Computed values

When Mo3TaC4 (Pm-3m) is calculated with RPA@r²SCAN, the enthalpy of formation is -0.09 eV/atom.

When V3Mo4 (I4/mmm) is calculated with r²SCAN+SOC (remark: doubtful: it includes the strain energy of another functional's geometry), the enthalpy of formation is -0.14 eV/atom.

When BaRh2Zn (R-3m) is calculated with MACE-MPA-0 (machine-learned potential), the enthalpy of formation is -0.29 eV/atom.

When Ag7Rh (Fm-3m) is calculated with rev-vdW-DF2 (remark: doubtful: it includes the strain energy of another functional's geometry), the enthalpy of formation is 0.09 eV/atom.

We ran PET-OMat-S (machine-learned potential) on TiZr2Hf4N7 (R3m) and found that its enthalpy of formation is -1.81 eV/atom.

We ran PET-MAD-S 1.6 (machine-learned potential) on BaLi2SiTe4 (I-42m) and found that its enthalpy of formation is -1.08 eV/atom.

When Cu2In5GaP4S4 (I-42m) is calculated with PET-OMAD-S (machine-learned potential), the enthalpy of formation is -0.37 eV/atom.

When a sheet of ZrSnSe4 (Pmn21) (1 layer) is calculated with PET-OMat-S (machine-learned potential) (remark: doubtful: it includes the strain energy of another functional's geometry), the enthalpy of formation is -0.79 eV/atom.

We ran r2SCAN on Au4LiNa3Br8 (R-3m) and found that its enthalpy of formation is -1.01 eV/atom.

We ran SevenNet-l3i5 (machine-learned potential) on AlInBaTe4 (P4/nbm) and found that its enthalpy of formation is -0.87 eV/atom.

When CuNi3Ti2 (P-3m1) is calculated with PET-OMat-S (machine-learned potential), the enthalpy of formation is -0.34 eV/atom.

We ran PET-OMAD-S+D3(BJ) (machine-learned potential) on Cu4Hg2Ge2Te7S (P1) and found that its enthalpy of formation is -0.03 eV/atom.

When BiPbPO5 (P-1) is calculated with HSE06, the enthalpy of formation is -1.80 eV/atom.

Measurements on In2Te5 (phase not stated) find a formation enthalpy of -191.7 kJ/mol. We ran MS-PBEl on diindium pentatelluride(II) (C2/c) (remark: doubtful: it includes the strain energy of another functional's geometry) and found that its enthalpy of formation is -0.22 eV/atom.

We ran optPBE-vdW on La3NPBi (P2_1/m) (remark: doubtful: it includes the strain energy of another functional's geometry) and found that its enthalpy of formation is -1.37 eV/atom.

We ran r2SCAN on In2Ag12AlGa (I4/mmm) and found that its enthalpy of formation is -0.02 eV/atom.